Calculated properties

With PET-OMat-S (machine-learned potential), we obtain for the cesium lead chloride CsPbCl3 (Pnma) a total-energy difference E − E_Pm-3m of -5.13 meV atom⁻¹.

With PBE, we obtain for the strontium zirconium oxide SrZrO3 (R3m) a total-energy difference E − E_Pm-3m of -2.63 meV atom⁻¹.

With LDA, we obtain for the sodium niobium oxide NaNbO3 (Pnma) a total-energy difference E − E_Pm-3m of -33.05 meV atom⁻¹.

Calculations on YAH (AlYO3) with PBEsol yield a total-energy difference E − E_Pm-3m of -21.47 meV atom⁻¹.

With PBE, we obtain for cubic TiPbO3 (optimization started from an orthorhombic Pmmm cell) (remark: doubtful: it includes the strain energy of another functional's geometry) a total-energy difference E − E_Pm-3m of -0.12 meV atom⁻¹.

With r²SCAN+rVV10, we obtain for tetragonal perovskite TiBaO3 a total-energy difference E − E_Pm-3m of -2.14 meV atom⁻¹.

With MACE-MPA-0 (machine-learned potential), we obtain for the strontium tin oxide SrSnO3 (Imma) a total-energy difference E − E_Pm-3m of -40.54 meV atom⁻¹.

With PBEsol, we obtain for BaPbO3 (Imma) (started as Imma) a total-energy difference E − E_Pm-3m of -25.71 meV atom⁻¹.